Simulation summary

DFT (r2SCAN) run on Cd3Mg3Se5Te [Cm, monoclinic] finished: electron effective mass m* = 0.15 m_e
WC run on Hf3Zr2Se10, substitutional vanadium impurity at the zirconium site in a sheet, 1-in-4 replacement (remark: doubtful: the moment doesn't fit the electron count, so bands are partly filled on this k-mesh) finished: total magnetic moment per cell = 1.625 Bohr magnetons, highest spin magnetic moment among all atomic sites = 1.501 Bohr magnetons
r2SCAN+rVV10 run on MgZnRhO4 [Imma, orthorhombic], substitutional iridium impurity at the rhodium site, 1-in-4 replacement finished: density of states within about 0.4 eV of the Fermi energy = 0.332 states/eV per atom, spin polarization near E_F = -62.73 %, total magnetic moment per cell = 3.996 Bohr magnetons, highest spin magnetic moment among all atomic sites = 0.842 Bohr magnetons
SOGGA run on WCu4Al3 [P4/mmm, tetragonal] finished: calculated band-gap energy = 0.00 eV
DFT-PBEsol run on WMo2Al [P4_2/mmc, tetragonal], neutral molybdenum-site vacancy, supercell size: 32 atoms finished: density of states within about 0.4 eV of the Fermi energy = 0.527 states/eV per atom
DFT (r2SCAN) run on SrMn2F6 [P-31m, trigonal], neutral interstitial lithium atom, supercell size: 27 atoms (remark: doubtful: the moment doesn't fit the electron count, so bands are partly filled on this k-mesh) finished: total magnetic moment per cell = 30.56 Bohr magnetons, highest spin magnetic moment among all atomic sites = 4.447 Bohr magnetons
r2SCAN+rVV10 run on MoRu2Ni [P4/mmm, tetragonal], substitutional cobalt impurity at the ruthenium site, 1-in-16 replacement finished: substitutional energy = 0.11 eV
r2SCAN+SOC run on WMoGe2(11-20) surface [P-6m2, hexagonal], thickness t = 11.1 Å finished: density of states within about 0.2 eV of the Fermi energy = 0.375 states/eV per atom
DFT (r2SCAN) run on Sc3P2 [Pnma], (010) surface, 7.5 Å film finished: vacuum work function = 3.44 eV
PET-OMat-S (machine-learned potential) run on Nb4W2Mo3 [P-3m1, trigonal], substitutional hafnium impurity at the niobium site (14-fold site), 1-in-16 replacement finished: substitutional energy = 0.23 eV
DFT-PBEsol run on Ta3WO6 [R3, rhombohedral], substitutional zirconium impurity at the tantalum site (site 3 of 3), 1-in-12 replacement finished: density of states within about 0.4 eV of the Fermi energy = 0.446 states/eV per atom
DFT-PBEsol run on AgGaSe2O8 [C2/m, monoclinic], substitutional vanadium impurity at the selenium site, 1-in-8 replacement finished: total magnetic moment per cell = 1 Bohr magnetons, highest spin magnetic moment among all atomic sites = 0.189 Bohr magnetons
DFT-PBEsol run on Lu2Ni2In [P4/mbm, tetragonal], substitutional magnesium impurity at the indium site, 1-in-6 replacement finished: density of states within about 0.4 eV of the Fermi energy = 0.687 states/eV per atom
v2-sregTM run on VRh2(100) surface [Pnma, orthorhombic], thickness t = 10.3 Å finished: density of states within about 0.2 eV of the Fermi energy = 1.006 states/eV per atom
DFT-PBEsol run on SrSc4Zn5, (110)-oriented film, ~7 Å thick, indexed on the ordered crystal's axes, outermost Sr replaced by Na finished: density of states within about 0.2 eV of the Fermi energy = 1.004 states/eV per atom
optPBE-vdW run on Hf3NbN4 [R-3m], (11-20) surface, 6.3 Å film finished: vacuum work function = 3.65 eV
hybrid DFT (HSE06) run on RbCo3O6(010) surface [C2/m, monoclinic], thickness t = 12.6 Å finished: calculated band-gap energy = 0.00 eV
PET-OMat-S (machine-learned potential) run on Ga2Al2P3Sb [C2, monoclinic], neutral phosphorus-on-aluminum antisite defect, 32-site supercell, all Δμ = 0 relative to the elemental phases finished: ΔE_f = 2.38 eV
MS-PBEl run on Ti3Ir2Ge3 [P-62m, hexagonal] finished: density of states within about 0.4 eV of the Fermi energy = 0.580 states/eV per atom
DFT (r2SCAN) run on CdIn2SiAs4 [I-42m], neutral Cd-on-In antisite, 32-atom cell finished: average outward breathing displacement of the defect's nearest neighbours = -0.007 Å, largest displacement of a host atom = 0.032 Å
DFT (r2SCAN) run on SrNbNO2 [I4cm, tetragonal] finished: bulk modulus = 122 GPa
r2SCAN+SOC run on Ba4Zn4N [I4/mmm, tetragonal], substitutional strontium impurity at the barium site, 1-in-16 replacement finished: density of states within about 0.4 eV of the Fermi energy = 0.684 states/eV per atom
optB88-vdW run on SrRh2Ga2 [P4/nmm, tetragonal] (remark: doubtful: it includes the strain energy of another functional's geometry) finished: formation energy from the elements = -0.64 eV per atom
r2SCAN+rVV10 run on NaMgCuF6(11-20) surface [P312, trigonal], thickness t = 7.7 Å (remark: doubtful: the run may have ended in a false, metastable or unconverged electronic or spin state) finished: surface formation energy = 0.95 J/m2